DFT-HSE06 gives a neutral Al vacancy (13-fold site) in LaIr2CoAl4 [R-3m] (32-atom cell) a DOS within ~0.4 eV of E$_{F}$ of 0.372 states/eV per atom.
DFT-HSE06 gives Al$_{6}$Co$_{5}$Pt [#65] a DOS within ~0.4 eV of E$_{F}$ of 0.296 states/eV per atom, an electron spin polarization in an energy window around E$_{F}$ of -6.23 % and a maximum site-projected spin moment of 1.153 Bohr magnetons.
DFT-PBEsol gives ordered W$_{2.5}$Mo$_{0.5}$Al [#115] a DOS within ~0.4 eV of E$_{F}$ of 0.398 states/eV per atom.
HISS gives C at the N position in HfN$_{2}$Sc [#194] (sublattice concentration 1/16) a DOS within ~0.4 eV of E$_{F}$ of 0.204 states/eV per atom.